Within r2SCAN+rVV10, the band of the umbrella of CH3 bonded to C (mixed with the wag of CH2 bonded to C and N; 8 modes per cell) at the reacting site after the step O-H* + Hf(NEt2)4 → O-Hf(NEt2)3* + HNEt2 on low-cristobalite SiO$_{2}$(101) (single-silanol coverage: 4.9 nm⁻²) (1.6 nm² supercell) (remark: not checked against measurements; the product may have lower forms) is found to have an infrared band strength per cell for out-of-plane polarisation of 17 km/mol.